Simulation summary

At the r²SCAN+rVV10 level, a free-standing (001) film of 10 cation layers cut from rutile (P42/mnm) TiO2 (2×2 cell, with 4 H2O taken up on each face per 84 Å² cell) (remark: not checked against measurements; these methods wrongly put other TiO2 phases below rutile) shows an E_rel (refs. bulk P42/mnm rutile and free H2O, 0 K) of 123.1 meV per cation.